First-principles data

formula & symmetry & system & measured & theory & bulk modulus [GPa] \\
\hline
Cd$_{5}$BeSe$_{4}$Te$_{2}$ & P3m1 & - & - & PET-OMat-S+D3(BJ) (machine-learned potential) & 47 \\
MoS$_{2}$ (molybdenum(IV) sulfide) & R$\bar{3}$m & on the lattice of NbS2 & unstrained MoS2 (P63/mmc): bulk modulus 53.4 GPa & r²SCAN+D3(BJ) & 29 \\
perovskite YGaO3 & Pnma & - & - & MACE-MPA-0+D3(BJ) (machine-learned potential) & 188 \\
MnFe3Ga4 & P4/mmm & - & - & PBEsol & 185 \\
CaAl$_{2}$Bi$_{2}$ & P6$_{3}$/mmc & on the lattice of CaIn2Bi2 & - & r2SCAN & 24 \\
ZrPt$_{6}$Al & P4/mmm & - & - & r2SCAN & 243 \\
Pt$_{2}$Ni$_{3}$In$_{4}$ & P3m1 & - & - & MACE-MPA-0 (machine-learned potential) & 99 \\
MoNi7 & P-6m2 & - & - & HSE06 & 232 \\
CsZn2I5 & C2, monoclinic & - & - & GAM & 8 \\
LaZrP$_{2}$ & R$\bar{3}$m & - & - & PET-OMat-S (machine-learned potential) & 97 \\
HfPdGa & P$\bar{6}$2m & - & - & r2SCAN & 158 \\
ScZr2NbC4 & Imma & - & - & PET-OMAD-S (machine-learned potential) & 214 \\
GdNiO2 & P4/mmm & - & - & PBEsol & 179 \\
TiPt4Cu & F-43m & on the lattice of TiCo4Cu & - & PBEsol & 888 \\
PtZr$_{3}$S$_{6}$Se$_{2}$ & R$\bar{3}$m & - & - & vdW-DF2 & 39 \\
Pt7Pd2 & P-31m & - & - & PET-OMat-S (machine-learned potential) & 227 \\
Hf$_{4}$WIn$_{3}$ & P4/mmm & - & - & MACE-MPA-0 (machine-learned potential) & 110 \\
Mn$_{2}$CoGa$_{3}$ & P4/mmm & - & - & PET-OMat-S (machine-learned potential) & 118 \\
LaYSbAs & R3m & - & - & PBEsol & 68 \\
Hf2Ni2GaBi & P-4m2 & on the lattice of Hf2Pt2GaBi & - & PBEsol & 67 \\
Cs$_{2}$PF$_{6}$ & Fm$\bar{3}$m & - & - & PBEsol & 17 \\
InCdTiCl$_{6}$ & P312 & - & - & SevenNet-l3i5 (machine-learned potential) & 17 \\
Pt$_{2}$ZnPb$_{2}$ & P$\bar{3}$m1 & - & - & HSE06 & 52 \\
PtPd$_{2}$Tl & P4/mmm & - & - & PBEsol & 181 \\